{"formula": "Sn₂GeZnS₄", "sg": "Pm, monoclinic", "xc": "r2SCAN+rVV10", "formation energy from the elements [eV atom⁻¹]": -0.56}
{"formula": "Ti3Cu2Al", "sg": "P4/mmm", "xc": "HSE06", "formation energy from the elements [eV atom⁻¹]": -0.12}
{"formula": "TaCu₅Al₄", "sg": "P4/mmm, tetragonal", "xc": "RPA@r2SCAN", "formation energy from the elements [eV atom⁻¹]": -0.13}
{"formula": "Cd₃PbSe₄", "sg": "Pm3̄m, cubic", "xc": "MS1", "formation energy from the elements [eV atom⁻¹]": -0.43}
{"formula": "PdAu₂Sn₄", "sg": "R3̄m, rhombohedral", "xc": "SevenNet-l3i5 (machine-learned potential)", "formation energy from the elements [eV atom⁻¹]": -0.25}
{"formula": "InGaNAs", "sg": "Pm, monoclinic", "xc": "SCAN", "remark": "doubtful: it includes the strain energy of another functional's geometry", "formation energy from the elements [eV atom⁻¹]": -0.06}
{"formula": "Nb2ZrTaW4Si4", "sg": "Amm2", "xc": "HSE06", "formation energy from the elements [eV atom⁻¹]": -0.40}
{"formula": "MgSn₃O₄", "sg": "I4mm, tetragonal", "xc": "HSE06+D3(BJ)", "remark": "doubtful: it includes the strain energy of another functional's geometry", "formation energy from the elements [eV atom⁻¹]": -1.55}
{"formula": "Nb₃TeSe", "sg": "Cmcm, orthorhombic", "xc": "r2SCAN+D3(BJ)", "formation energy from the elements [eV atom⁻¹]": -0.56}
{"formula": "Ca2Co3Ag", "sg": "R-3m", "xc": "vdW-DF-C09", "remark": "doubtful: it includes the strain energy of another functional's geometry", "formation energy from the elements [eV atom⁻¹]": 0.07}
{"formula": "Ba₂BiO₃F", "sg": "P4/nmm, tetragonal", "xc": "HSE06", "formation energy from the elements [eV atom⁻¹]": -2.38}
{"formula": "Mn₄P₂O₉", "sg": "Pnma, orthorhombic", "xc": "PBEsol", "formation energy from the elements [eV atom⁻¹]": -1.80}